{"compound": "HfCp2Me2 adsorbed on dried amorphous SiO2, with strained, exposed Si and 1.4 free OH per nm²", "system": "coverage 0.69 per nm², reacted: split into HfC11H13 (on O) and CH3 (on Si), 1 Hf-C bond opened", "method": "r2SCAN+rVV10", "remark": "this method missed its lab check; one small patch, and a learned potential made the glass; the surface is metastable, as it has a lower form; other products may be lower", "reactive adsorption energy from the gas (negative if exothermic) [eV]": -4.17}
{"compound": "hexafluorobutadiene adsorbed on Si(100)-(2×1), with one H on each dimer atom", "system": "coverage 0.85 per nm², reacted: split into C4F5 (on Si) and F (on Si), 1 C-F bond opened", "method": "HSE06-D3//r2SCAN+rVV10", "remark": "not checked against measurements; other products may be lower", "reactive adsorption energy from the gas (negative if exothermic) [eV]": -2.36}
{"compound": "B2H6 adsorbed on bare C54-TiSi2(001)", "system": "coverage 0.64 per nm², reacted: 1 of its B on 1 Ti, 1 of its B on 1 Si and 1 Ti, 3 of its H on 1 Ti, rearranged, and in the adsorbate 1 B-H bond opened", "method": "r2SCAN+rVV10", "remark": "not checked against measurements; the thin slab distorts; the surface is metastable, as it has a lower form; other products may be lower", "reactive adsorption energy from the gas (negative if exothermic) [eV]": -1.41}
{"compound": "HNMe2 adsorbed on TiN(111), with a full layer of O in the places of the next N, and H on one O in three", "system": "coverage 1.08 per nm², reacted: C2H8N (with H from the surface, unbound)", "method": "rev-vdW-DF2", "remark": "not checked against measurements; an idealized termination; other products may be lower", "reactive adsorption energy from the gas (negative if exothermic) [eV]": -1.09}
{"compound": "GeH4 on unpassivated, bare Co(0001)", "system": "coverage 1.19 per nm², reacted: split into GeH (on Co) and 3 × H (on Co), 3 Ge-H bonds opened", "method": "r2SCAN+rVV10", "remark": "this method missed its lab check", "reactive adsorption energy from the gas (negative if exothermic) [eV]": -3.04}
{"compound": "SiH(NMe2)3 adsorbed on Ir(111), with a quarter layer of O in fcc hollows (2×2)", "system": "coverage 0.98 per nm², reacted: its Si on 1 O, 1 of its N on 1 Ir, rearranged, and in the adsorbate 1 Si-H bond opened and 1 N-H bond formed, and in the surface 3 Ir-O bonds opened and 1 Ir-O bond formed", "method": "vdW-DF2", "remark": "not checked against measurements; other products may be lower", "reactive adsorption energy from the gas (negative if exothermic) [eV]": -2.66}
{"compound": "Cl2 adsorbed on bare Mo(110)", "system": "coverage 0.89 per nm², reacted: split into 2 × Cl (on Mo), 1 Cl-Cl bond opened", "method": "vdW-DF2", "remark": "the same calculation in r2SCAN+rVV10 missed its lab check", "reactive adsorption energy from the gas (negative if exothermic) [eV]": -5.52}
{"compound": "N/β-Si3N4(0001) (6.0 NH2 nm⁻², 6.0 NH nm⁻²)", "system": "coverage 0.67 per nm², reacted: NH (with H from the surface, on N)", "method": "r2SCAN+rVV10", "remark": "not checked against measurements; other products may be lower", "reactive adsorption energy from the gas (negative if exothermic) [eV]": -2.68}
{"compound": "AsH3 + clean bixbyite Y2O3(111) system", "system": "coverage 0.52 per nm², reacted: split into AsH2 (on Y) and H (on O), 1 As-H bond opened", "method": "rev-vdW-DF2//r2SCAN+rVV10", "remark": "not checked against measurements; other products may be lower", "reactive adsorption energy from the gas (negative if exothermic) [eV]": -1.57}
{"compound": "SiH3(NEt2) adsorbed on Ru(0001), with a quarter layer of O in hcp hollows (2×2)", "system": "coverage 0.99 per nm², reacted: split into SiC4H11N (on O and Ru) and 2 × H (on Ru), 2 Si-H bonds opened", "method": "r2SCAN+rVV10", "remark": "not checked against measurements; other products may be lower", "reactive adsorption energy from the gas (negative if exothermic) [eV]": -3.45}
{"compound": "O/GaAs(110) (atomic adsorption, surface precovered with one OH per top Ga and one H per top As)", "system": "coverage 0.74 per nm², reacted: OH (with H from the surface, on As)", "method": "HSE06-D3//r2SCAN+rVV10", "remark": "not checked against measurements; the surface is metastable, as it has a lower form; other products may be lower", "reactive adsorption energy from the gas (negative if exothermic) [eV]": -5.05}
{"compound": "Zr(NEtMe)4 adsorbed on amorphous Al2O3 with 7.2 OH per nm²", "system": "coverage 0.45 per nm², reacted: ZrC12H33N4 (with H from the surface, on O)", "method": "ωB97M-V//r2SCAN+rVV10", "remark": "not checked against measurements; one small patch, and a learned potential made the glass; the surface is metastable, as it has a lower form; other products may be lower", "reactive adsorption energy from the gas (negative if exothermic) [eV]": -2.71}